Compound, Symmetry, System, Method, Remark, Result, expt.
monoclinic InGa₂Bi₃, P2/m, -, PBEsol, -, average volume per atom 26 Å^3/atom, -
trigonal Ga₃AlPSb₃(11-20), P3m1, slab thickness = 10.5 Å, HISS+SOC, -, calculated direct band gap 1.657 eV, -
monoclinic Ir₂Sn₃(100), C2/c, slab thickness = 9.9 Å, r2SCAN+SOC, -, work function 4.4 eV, -
rhombohedral LiRuO₃, R-3c, -, PBEsol+DMFT, -, maximum dynamically screened moment of a d shell in the paramagnetic state 0.808 Bohr magnetons; largest equal-time local magnetic moment of any d shell 1.851 Bohr magnetons, -
rhombohedral ordered Ge₀.₁₂₅Si₀.₈₇₅, R3m, "neutral germanium-site vacancy (V_Ge) (site 1 of 2), supercell size: 48 atoms, chemical potential limit: Ge-rich", MACE-MPA-0 (machine-learned potential), -, defect formation energy 2.6 eV, -
tetragonal Pd₂ZnIn₂, P4/mbm, -, rev-vdW-DF2, -, calculated band-gap energy 0.0 eV, -
LiN3, R-3m, "(11-20) surface, 8.1 Å film", WC, -, electron affinity 2.5 eV, -
Ba2S, P4/nmm, "neutral N interstitial, 24-atom cell", BLYP, -, electronic density of states near the Fermi level (within about 0.4 eV) 0.765 states/eV per atom, -
monoclinic ordered InAs₀.₄Sb₀.₆(010), Cm, slab thickness = 4.5 Å, HSE06, -, calculated direct band gap 2.022 eV, "bulk InAs0.4Sb0.6 (alloy, F-43m): optical gap = 0.1 eV (298 K, approximate composition of gap minimum; may be raised by Moss-Burstein shift, optical absorption)"
cubic La₇Zr, Fm-3m, "calcium dopant on a lanthanum site (Ca_La) (next to 12 La), 1 of 28 replaced", r2SCAN+SOC, -, electronic density of states near the Fermi level (within about 0.4 eV) 1.461 states/eV per atom, -
rhombohedral Sc₂Co₃Pt, R-3m, -, PBEsol, -, electronic density of states near the Fermi level (within about 0.4 eV) 1.021 states/eV per atom; spin polarisation near the Fermi level -32.81 %; polycrystalline shear modulus in the Voigt-Reuss-Hill approximation 72.78 GPa; modulus of elasticity (Hill average) 190.8 GPa; elastic stiffness c11 274.1 GPa; elastic stiffness c12 140.1 GPa, -
monoclinic NiAl₂(100), C2/m, slab thickness = 6.4 Å, r2SCAN, doubtful, electronic density of states near the Fermi level (within about 0.2 eV) 0.464 states/eV per atom, -